{"formula": "Mg3Ti5BiO15", "sg": "P1", "case": "pair in the middle configuration", "xc": "OFR2", "remark": "doubtful: it includes the strain energy of another functional's geometry", "pair binding energy (negative = bound) [eV]": -0.199}
{"formula": "Y5Ir2O12", "sg": "C2/m", "xc": "GGA-PBEsol", "calculated electronic band gap [eV]": 0.00}
{"formula": "Sc2RuPd(1 1 0)", "sg": "P4/mmm", "case": "6.8-Å-thick slab", "xc": "v2-sregTM", "mean density of states in a window of roughly ±0.2 eV centred on EF [states/eV per atom]": 0.725}
{"formula": "BaSrPtZn", "sg": "R3m", "xc": "SevenNet-0 (machine-learned potential)", "GH [GPa]": 3.25, "Hill-averaged Young's modulus [GPa]": 9.16, "stiffness matrix element C11 [GPa]": 30.28, "stiffness matrix element C12 [GPa]": 23.00, "stiffness matrix element C13 [GPa]": 7.35, "stiffness matrix element C33 [GPa]": 23.64}
{"formula": "SrAs(1 0 0)", "sg": "Immm", "case": "9.1-Å-thick slab", "xc": "HSE", "ionization energy [eV]": 3.03}
{"formula": "ScNb2B4", "sg": "Immm", "xc": "HSE", "mean density of states in a window of roughly ±0.2 eV centred on EF [states/eV per atom]": 0.178}
{"formula": "NbV2C(0 1 0)", "sg": "Cmcm", "case": "13.2-Å-thick slab", "xc": "vdW-DF3-opt1", "remark": "doubtful: it includes the strain energy of another functional's geometry", "surface energy γ [J/m^2]": 3.16}
{"formula": "InAlBP3", "sg": "P3m1", "case": "Ge incorporated on the P sublattice (next to 1 B), on 1 of 27 sublattice sites", "xc": "r²SCAN-L", "remark": "doubtful: it includes the strain energy of another functional's geometry", "energy of substitution [eV]": 2.24}
{"formula": "Ag2HgBr4 (silver tetrabromomercurate)", "sg": "I-42m", "case": "(1 0 1) slab, 5.4-Å-thick slab", "xc": "r²SCAN", "surface energy γ [J/m^2]": 0.11}
{"formula": "NbCrTe5(0 1 0)", "sg": "P2_1/m", "case": "9.6-Å-thick slab", "xc": "TM", "remark": "doubtful: it includes the strain energy of another functional's geometry", "surface energy γ [J/m^2]": 0.82}
{"formula": "Mg3TiRh4", "sg": "P4/mmm", "case": "neutral Mg vacancy (site 1 of 3), 32-atom cell", "xc": "r²SCAN", "mean density of states in a window of roughly ±0.4 eV centred on EF [states/eV per atom]": 0.463}
{"formula": "MgCu2SiSSe3", "sg": "Cm", "xc": "SCAN+rVV10", "remark": "doubtful: it includes the strain energy of another functional's geometry", "E_form [eV atom⁻¹]": -0.66}